Simulation summary

ωB97X-D3(BJ) predicts that gaseous Mo(OMe)4⁻ (quartet, anion of: tetramethoxomolybdenum) (remark: a ground state's spin is unsure) has a zero-point energy of 4.455 eV.
ωB97X-D3(BJ) predicts that gaseous InMe(iPr)⁺ (singlet, cation of: isopropyl(methyl)indium) has a zero-point energy of 3.532 eV.
ωB97X-D3(BJ) predicts that gaseous GaMe2(OSiMe3) (name: dimethyl(trimethylsiloxo)gallium) has a zero-point energy of 5.114 eV.
ωB97X-D3(BJ) predicts that gaseous Mo(NtBu)Br⁺ (triplet, cation of: bromo(tert-butylimido)molybdenum) has a zero-point energy of 3.486 eV.
ωB97X-D3(BJ) gives gaseous CoI(CO)2⁻ (doublet, anion of: dicarbonyliodocobalt) a zero-point energy of 0.428 eV, a lowest harmonic wavenumber of 38 cm-1 and a highest harmonic wavenumber of 2051 cm-1.
ωB97X-D3(BJ) gives gaseous SO2F⁻ (singlet, anion of: fluorodioxosulfur) a zero-point energy of 0.265 eV.
ωB97X-D3(BJ) predicts that gaseous Mo(NtBu)(NH2)⁺ (triplet, cation of: amido(tert-butylimido)molybdenum) has a zero-point energy of 4.144 eV.
ωB97X-D3(BJ) predicts that gaseous AlH2(NEtMe)⁻ (doublet, anion of: (ethylmethylamido)dihydridoaluminium) (remark: the ion is at best metastable) has a zero-point energy of 3.315 eV.
ωB97X-D3(BJ) predicts that gaseous Mo(O)HCl⁻ (doublet, anion of: chlorohydridooxomolybdenum) has a zero-point energy of 0.256 eV.
ωB97X-D3(BJ) gives gaseous WClBr3 (name: tribromochlorotungsten) a zero-point energy of 0.101 eV, a lowest harmonic wavenumber of 56 cm-1 and a highest harmonic wavenumber of 422 cm-1.
ωB97X-D3(BJ) predicts that gaseous GeH(NMe2)2⁻ (singlet, anion of: bis(dimethylamido)hydridogermanium) has a zero-point energy of 4.604 eV.
ωB97X-D3(BJ) predicts that gaseous CHCl2I (name: dichloroiodomethane) has a zero-point energy of 0.529 eV, a lowest harmonic wavenumber of 192 cm-1 and a highest harmonic wavenumber of 3208 cm-1.
ωB97X-D3(BJ) predicts that gaseous InF3(CO)⁺ (doublet, rearranged, cation of: carbonyltrifluoroindium) has a zero-point energy of 0.336 eV, a lowest harmonic wavenumber of 41 cm-1 and a highest harmonic wavenumber of 2105 cm-1.
ωB97X-D3(BJ) predicts that gaseous Mo(CO)(NH3)⁻ (quartet, anion of: ammine(carbonyl)molybdenum) has a zero-point energy of 1.180 eV, a lowest harmonic wavenumber of 66 cm-1 and a highest harmonic wavenumber of 3491 cm-1.
ωB97X-D3(BJ) predicts that gaseous Zr(OH)⁻ (triplet, anion of: hydroxozirconium) has a zero-point energy of 0.298 eV.
ωB97X-D3(BJ) gives gaseous InMePh⁻ (singlet, anion of: methyl(phenyl)indium) a zero-point energy of 3.359 eV.